DFT results

V₃Rh₃Pt₂ [Pmmm, #47] by r²SCAN -> first-neighbor distance r(V–Rh) 2.66 angstrom, first-neighbor distance r(V–Pt) 2.69 angstrom, first-neighbor distance r(Rh–Pt) 2.70 angstrom
Ta₃W [Cm, #8] by r²SCAN -> first-neighbor distance r(Ta–W) 2.79 angstrom, NN W–W separation 2.79 angstrom
ScReGe₂ [Pbam, #55] by r²SCAN -> first-neighbor distance r(Re–Ge) 2.49 angstrom, NN Ge–Ge separation 2.52 angstrom, first-neighbor distance r(Sc–Ge) 2.74 angstrom
LaPd₂Ag₃ [P6/mmm, #191] by r²SCAN -> NN Ag–Ag separation 2.73 angstrom, first-neighbor distance r(Pd–Ag) 2.80 angstrom, first-neighbor distance r(La–Pd) 3.15 angstrom
ScCoIn [Pnma, #62] by r²SCAN -> first-neighbor distance r(Co–In) 2.61 angstrom, first-neighbor distance r(Sc–Co) 2.67 angstrom
Sr6As2PS [P21/c] by r2SCAN+rVV10 -> first-neighbor distance r(Sr–P) 2.93 angstrom, first-neighbor distance r(Sr–S) 2.94 angstrom, first-neighbor distance r(Sr–As) 3.15 angstrom
Rb₂LiPS₄ [Fddd, #70] by r2SCAN+rVV10 -> first-neighbor distance r(P–S) 2.05 angstrom, first-neighbor distance r(Li–S) 2.36 angstrom, first-neighbor distance r(Rb–S) 3.34 angstrom
RbNa₂CeBr₈ [P2/m, #10] by r2SCAN+rVV10 -> first-neighbor distance r(Ce–Br) 2.78 angstrom, first-neighbor distance r(Na–Br) 2.91 angstrom, NN Br–Br separation 3.01 angstrom, first-neighbor distance r(Rb–Br) 3.40 angstrom